cubic FeNi₃(111) on orthorhombic aluminum tantalate (010) was studied in r2SCAN+rVV10 (remark: this method failed a lab check: work of separation), where its work of separation per unit area equals 1.52 J/m2.
P_Si substitutional impurity at the TiSi(111)∥Si(001) interface (1.12×10¹⁴ per cm²) was studied in hybrid DFT (HSE06) (remark: an idealized interface; the same calculation in r2SCAN failed its lab check), where its site energy w.r.t. the main interface site (substitutional, bulk-like Si) equals 1.27 eV, its solute energy relative to the main interface site (Si site, third atomic layer on the Si side) equals 0.49 eV, its E(Si site, 2nd TiSi atomic layer) − E(main interface site) equals 0.00 eV and its energy difference ΔE (Si site in the bulk-like region of TiSi minus main interfacial site) equals 0.36 eV.
Within DFT (r2SCAN), crystalline Ag3Re on amorphous HfO2 with 2 O/nm² between them (remark: a learned potential made the glass; this method failed its lab check) is found to have an effective work function (EWF) of 4.695 eV.
Within r2SCAN+rVV10, hexagonal Nb₄AlC₃(0001) on orthorhombic barium zinc oxysulfide (010) (remark: this method failed a lab check: work of separation) is found to have a work of separation per unit area of 1.59 J/m2.
an a-Tb₀.₆Si₀.₄O₁.₇/4H-SiC gate stack was studied in r2SCAN with hybrid band edges (remark: a learned potential made the glass; this method failed a lab check: barrier for electrons; 4f levels left out), where its conduction band discontinuity (Tb₀.₆Si₀.₄O₁.₇ relative to 4H-SiC) equals 1.021 eV.
Within DFT (r2SCAN), Sb_Si substitutional impurity at the MoSi₂(110)∥Si(001) interface (1.12×10¹⁴ per cm²) (remark: an idealized interface; this method failed its lab check) is found to have an electron Schottky barrier height shift, doped minus undoped of -0.11 eV.
Within r2SCAN+rVV10, cubic hafnium nitride (100) on rock-salt magnesium oxide (100) is found to have a d_min (film–substrate) of 2.36 Å and an interfacial dipole energy of 0.75 eV.
α-V₃S(110) on rhombohedral copper indium oxide (011̄2) was studied in r2SCAN+rVV10 (remark: this method failed a lab check: work of separation), where its work of separation per unit area equals 1.57 J/m2.